DFT results

When the reaction HfCp(NMe2)3 → Hf(C5H5)(NMe2)2* + NMe2* (HfCp(NMe2)3 = (cyclopentadienyl)tris(dimethylamido)hafnium) at a full inhibitor layer of butanal (bound by butanal → C4H7O* + ½ H2; 3.8 per nm²), less one molecule per cell, on bare ruthenium(0001) (1.57 nm² cell) is calculated with rev-vdW-DF2//r2SCAN+rVV10 (remark: not checked against measurements; the inhibitors move aside, over an unknown barrier), the adsorbed-product state energy with respect to the isolated reactants is -0.74 eV.
When CH3OH* → CH2OH* + H* on Mo(110) precovered with 7.1 F/nm² (1.12 nm² cell) is calculated with rev-vdW-DF2 (remark: not checked against measurements; the layer rearranges into a higher form than its reference, and a lower one may exist), the ΔE_rxn (species adsorbed separately) is 0.18 eV.
We ran optB88-vdW//rev-vdW-DF2 on the reaction Mo(N(CH3)2)2* → Mo(N(CH3)2)* + N(CH3)2* on Si-terminated tetragonal MoSi2(112) (remark: this method puts whole depositions too far uphill) and found that its ΔE_rxn (species adsorbed separately) is 0.26 eV.
When *CHCHCHC → *CCHCHC + *H over W(110) is calculated with RPBE//rev-vdW-DF2 (remark: not checked against measurements), the ΔE_rxn (species adsorbed separately) is -0.38 eV.
We ran ωB97M-V//r2SCAN+rVV10 on the reaction O-Mo(NMe2)3* + H2O → O-Mo(NMe2)2(OH)* + HNMe2 (co-reactant's ligand exchange; following O-H* + Mo(NMe2)4 → O-Mo(NMe2)3* + HNMe2; the grafted Mo is bonded to one O of the surface) on alpha-cristobalite SiO2 (101) surface, single silanol coverage 4.9 /nm² (1.63 nm² cell) (remark: not checked against measurements; a structure isn't fully relaxed) and found that its reaction energy at the most stable site found, from separated reactants to separated products is -0.39 eV, its pre-desorption reaction energy, from separated reactants to adsorbed products is -0.78 eV and its energy required to desorb the gaseous product is 0.95 eV.
We ran optB88-vdW//rev-vdW-DF2 on Al(Me-amd)I* → AlI* + Me-amd* on the Al/Ir-terminated IrAl(110) surface (Me-amd: N,N'-dimethylacetamidinate) (remark: this method puts whole depositions too far uphill) and found that its ΔE_rxn (species adsorbed separately) is 0.48 eV.
We ran RPBE//r2SCAN+rVV10 on the reaction BuSH → C4H9S* + H* (by C-H scission; BuSH = butanethiol) on bare rhodium(111) (0.99 nm² cell) (remark: not checked against measurements; its electronic state is in doubt; r2SCAN+rVV10's magnetism here may be an artefact) and found that its annealed-surface reaction energy, separated reactants to adsorbed products is 0.18 eV.